Calculated properties

When a substitutional Na impurity at the Sc site in thortveitite (Sc$_{2}$Si$_{2}$O$_{7}$) (1/6 substitution) is calculated with PBEsol (remark: doubtful: the cell isn't fully relaxed), the substitution energy is 9.0 eV. We ran r²SCAN on Cu-site Ag (Ag_Cu) in AuCu [#164] (sublattice concentration 1/18) and found that its substitution energy is -0.1 eV.